Calculated properties

When a Ga atom (bonded to 4 O; 2.12 Å from the defect) at an O vacancy (charge +2; the missing O was bonded to 1 In and 2 Ga; nearest metals Ga at 2.1 Å, Ga at 2.3 Å, In at 2.4 Å, Ga at 3.1 Å and Ga at 3.2 Å) in In-Ga-O in the amorphous phase (In:Ga at. ratio 1:5) is calculated with r²SCAN (remark: such values missed their lab check; a learned potential made the glass; includes a lasting rearrangement of the glass), the quadrupole coupling C_Q of ⁷¹Ga is 29.5 MHz and the field-gradient asymmetry η is 0.70.